Calculated properties

tetragonal NiCu$_{4}$Pt$_{2}$Rh (I4/mmm) (under biaxial strain of -1% in the (001) plane) was studied in r²SCAN+SOC, where its DOS near E$_{F}$ (about ±0.2 eV) equals 1.189 states/eV per atom, its E(ε) − E(0) equals 1.497 meV per atom and its ⟨σ$_{∥}$⟩ (tension positive) equals -1.810 GPa.

W3BC3 (Imm2) was studied in r²SCAN+SOC (remark: doubtful: it includes the strain energy of another functional's geometry), where its E$_{form}$ equals 0.80 eV/atom.

cubic Mn$_{4}$N (Pm-3m) (uniaxially strained by +1.6% along [111]) was studied in DFT-r2SCAN, where its DOS near E$_{F}$ (about ±0.2 eV) equals 0.835 states/eV per atom, its spin polarisation of the electronic states near the Fermi level equals -65.47 % and its maximum site-projected spin moment equals 3.975 μ_B. As measured, unstrained Mn4N (Pm-3m) has an ordered moment of 4 μB (for Mn, corner site, approximate).

Within DFT-PBEsol, orthorhombic Co$_{4}$Ir$_{2}$MoNb (Cmmm) is found to have a density of 13.52 g/cm^3, a mean NN distance of 2.573 Å, a unit cell dimension a of 7.277 Å, a lattice constant b of 7.394 Å, a lattice parameter c of 3.694 Å and an average nearest-neighbor distance at the 12-coordinate Nb site of 2.612 Å.

Within DFT-r2SCAN, TiHf2VO8 (C222) is found to have an average volume per atom of 12.5 Å³/atom.

orthorhombic Pt$_{3}$Zn$_{3}$Rh$_{2}$ (C222) was studied in DFT (LDA) (remark: doubtful: it includes the strain energy of another functional's geometry), where its E$_{form}$ equals -0.29 eV/atom.

Within DFT-r2SCAN, tetragonal Ni$_{3}$RuY$_{4}$ (I4/mmm) is found to have an average volume per atom of 19.2 Å³/atom.

Within EV93, monoclinic Sn$_{4}$Se$_{3}$SC$_{4}$N$_{4}$F$_{4}$ (Pm) (under biaxial strain of -1.5% in the (001) plane) is found to have a theoretical direct band gap of 2.967 eV.

Ag5Al4 (Immm) (+2.4% biaxial strain in the (010) plane, other dimensions held) was studied in PET-OMAD-S (machine-learned potential), where its E(ε) − E(0) equals 11.47 meV per atom and its ⟨σ$_{∥}$⟩ (tension positive) equals 4.558 GPa.

trigonal Pb$_{2}$SrAs$_{2}$ (P-3m1) was studied in DFT-r2SCAN, where its theoretical direct band gap equals 0.775 eV.

Within DFT-r2SCAN, Ti3VRu2Si4 (Amm2) (-1.5% uniaxial strain along [010]) is found to have a net magnetization of 0.11 μB per atom.

Within GLLB-SC, monoclinic SnK$_{2}$SeTe (P2$_{1}$/m) (uniaxially strained by +2.25% along [010]) is found to have a theoretical band gap E$_{g}$ of 1.59 eV.

Sc2Pt6B (Fm-3m) was studied in DFT-HSE06, where its lowest ω$_{opt}$(Γ) (< 0 if imaginary) equals 75.93 cm^-1.

cubic HfAu$_{3}$NaTe$_{4}$ (P-43m) (under biaxial strain of +3.6% in the (001) plane) was studied in DFT-r2SCAN, where its average electron effective mass equals 0.13 mₑ.

monoclinic SnSi$_{3}$O$_{8}$ (C2) was studied in DFT-PBEsol, where its average volume per atom equals 16.4 Å³/atom.

hexagonal MoTaC$_{2}$ (P-6m2) was studied in AM05, where its average volume per atom equals 10.7 Å³/atom.

SrGe2I6 (C2/m) (-1% biaxial strain in the (001) plane) was studied in rev-vdW-DF2, where its theoretical band gap E$_{g}$ equals 2.23 eV.

A15 V3Au (Pm-3n) was studied in DFT-r2SCAN, where its density equals 10.22 g/cm^3, its mean NN distance equals 2.494 Å, its unit cell dimension a equals 4.845 Å and its average nearest-neighbor distance at the 12-coordinate Au site equals 2.708 Å. As measured, V3Au (Pm-3n) has a = 4.883 Å (A15).

Ru2Ge3 (C2/c) was studied in PET-OMat-S (machine-learned potential), where its compression modulus equals 123 GPa.

Within DFT-HSE06, triclinic V$_{2}$GaAlO$_{8}$ (P-1) is found to have a theoretical direct band gap of 3.317 eV.

Within DFT-PBEsol, wurtzite AlSb (P63mc) is found to have a speed of sound (longitudinal, polycrystalline) of 4.652 km/s, a shear sound speed (polycrystalline) of 2.579 km/s and a Debye temperature Θ$_{D}$ from the average sound velocity of 277.4 K. As measured, AlSb (F-43m) has a longitudinal speed of sound of 4.91 km/s, a transverse speed of sound of 2.84 km/s and a Debye temperature of 292 K (referred to 0 K).

rhombohedral MoHgF$_{6}$ (R-3) was studied in DFT-PBEsol, where its average volume per atom equals 19.7 Å³/atom.

Within DFT-r2SCAN, Ruddlesden-Popper SnBa$_{2}$O$_{4}$ (I4/mmm) (at p = 3 GPa) is found to have a direction-averaged hole mass m$_{h}$ (harmonic mean) of 1.694 mₑ and an optical transition energy (median) of 9.236 eV.

Hf2ZrN (Cmmm) was studied in SCAN, where its E$_{form}$ equals -1.09 eV/atom.

monoclinic Ga$_{5}$InTe$_{3}$Se$_{3}$ (Cm) (at p = 1 GPa) was studied in r²SCAN+D3(BJ), where its longest Te bond length in the first coordination shell equals 2.806 Å and its relative change in volume ΔV/V$_{0}$ equals -4.387 %.

Within DFT-r2SCAN, monoclinic MnBa$_{2}$P$_{2}$O$_{8}$ (C2/m) (under biaxial strain of -0.8% in the (001) plane) is found to have a maximum site-projected spin moment of 4.285 μ_B, an E(ε) − E(0) of 1.014 meV per atom and a ⟨σ$_{∥}$⟩ (tension positive) of -1.247 GPa.

monoclinic Co$_{2}$Fe$_{3}$Mn$_{2}$ (Cm) (+3.6% shear, axes [010] and [001]) was studied in DFT-r2SCAN, where its DOS near E$_{F}$ (about ±0.2 eV) equals 0.553 states/eV per atom, its spin polarisation of the electronic states near the Fermi level equals -48.67 % and its maximum site-projected spin moment equals 3.515 μ_B.

Within LAK, rhombohedral MnTiO$_{3}$ (R3c) is found to have a net magnetization of 0.00 μB per atom.

Within DFT-PBEsol, orthorhombic Pb$_{4}$CdSeTe$_{4}$ (Imm2) (remark: without LO-TO splitting) is found to have a maximum zone-center phonon frequency (no LO-TO splitting) of 154 cm^-1.

tetragonal AgIn$_{4}$Ni (P4/mmm) (under biaxial strain of +0.5% in the (001) plane) was studied in DFT-r2SCAN, where its DOS near E$_{F}$ (about ±0.2 eV) equals 0.403 states/eV per atom.

Within DFT-HSE06, cubic HgNiC$_{6}$N$_{6}$ (Fm-3m) is found to have a lowest ω$_{opt}$(Γ) (< 0 if imaginary) of 39.53 cm^-1.

Within DFT-r2SCAN, Zr3Ru2Pt (P4/mmm) (+1% biaxial strain in the (001) plane) (remark: doubtful) is found to have an E(ε) − E(0) of 2.589 meV per atom.